DFT results

Task: estimate the a calculation of effective masses (r²SCAN on HSE06's structure, without spin-orbit coupling) result for GaBr2 (space group Pnna).
Answer: conduction-band density of states effective mass 1.26 m_0, density of states effective mass of holes mdh 11.80 m_0, average hole effective mass 10.25 m_0, minimum energy separation to the next conduction band for states near the CBM 0.05 eV, minimum directional electron effective mass 0.73 m_0 and heaviest principal electron mass 1.62 m_0

Q: What does r²SCAN+rVV10 give for La2O2Te (space group P-3m1)?
A: The bulk modulus B is 89 GPa.

Task: estimate the r²SCAN+rVV10 result for HoPO4 (space group I41/amd) (remark: 4f levels left out).
Answer: calculated bandgap energy 6.9 eV

Task: estimate the r2SCAN meta-GGA result for AlCs3O3 (space group P2_1/c) (gap: HSE06, wavelength: 589, thickness: 500).
Answer: calculated Kane energy EP of the lowest direct interband transition 0.21 eV

Task: estimate the r2SCAN meta-GGA result for the (0001) face of Pd2Mg5 (space group P6_3/mmc).
Answer: specific surface energy 0.9 J m⁻²

Task: estimate the r2SCAN meta-GGA result for the (111) face of In2Co21B6 (space group Fm-3m).
Answer: specific surface energy 2.1 J m⁻²

Task: estimate the HSE06 hybrid DFT result for Y2TeSe2 (space group Immm).
Answer: calculated direct band gap 2.60 eV

Task: estimate the r²SCAN+rVV10 result for SrCa5O6 (space group C2/m).
Answer: net magnetic moment μ 0.0 μB/atom